Simulation summary

RbHS (Cmcm), (1 0 0) facet, 12.2 Å thick film; r²SCAN+D4 (remark: doubtful: it includes the strain energy of another functional's geometry); specific surface energy: 0.22 J m-2
ScAgTe2 (P2/m), neutral Ag-on-Te antisite (site 2 of 2), 32 atoms per supercell; WC; calculated largest energy gap near the Fermi level: 0.656 eV; calculated occupied-unoccupied gap: 0.000 eV
BaSrAgB2S6 (Cm); PBEsol (remark: doubtful: the cell and its end members may not have kept one structure); alloy formation enthalpy from the C2/m parent compounds Ba2AgB2S6 and Sr2AgB2S6: 1.780 meV atom⁻¹
BaPd2Sn2 (P4/nmm); PBEsol; electronic density of states near the Fermi level (within about 0.2 eV): 0.558 states/eV per atom
Ti5In6 (Immm), (0 0 1) facet, 6.6 Å thick film; r²SCAN+D3(BJ); electronic density of states near the Fermi level (within about 0.2 eV): 1.246 states/eV per atom
Al2S2ClBr (Cm), neutral missing Br atom, 36 atoms per supercell; PBEsol+D3; net magnetic moment of the simulation cell (spin only): 1 Bohr magnetons; maximum local spin moment: 0.231 Bohr magnetons
Cd3Hg4ZnTe8 (Pm), neutral Te-on-Hg antisite (site 2 of 4), 32-site supercell, all Δμ = 0 relative to the elemental phases; PBEsol; energy of formation: 1.59 eV
CaNbRh2 (P4/mmm), (1 1 0) facet, 11.1 Å thick film; SCAN+rVV10; electronic density of states near the Fermi level (within about 0.2 eV): 0.691 states/eV per atom
YIn7 (Fm-3m), Ga-for-In substitution (next to 12 In), 1 of 28 replaced; AM05; electronic density of states near the Fermi level (within about 0.4 eV): 0.471 states/eV per atom
RuIr3Co2 (P-1); PBEsol (remark: not the ground state); electronic density of states near the Fermi level (within about 0.4 eV): 1.245 states/eV per atom; spin polarisation near the Fermi level: -2.86 %; arithmetic mean of the Voigt and Reuss shear moduli: 191.4 GPa; VRH-averaged elastic modulus E: 474.8 GPa; maximum local spin moment: 1.105 Bohr magnetons; Poisson's ratio (Hill): 0.240
pyroxene-type FeGeO3, (0 0 1) facet, 5.0 Å thick film; r2SCAN; specific surface energy: 0.87 J m-2
Mn2Pd9Al (P4/mmm), neutral Pd vacancy (site 3 of 4), 48-atom cell, from the pure elements; PBEsol; energy of formation: 1.84 eV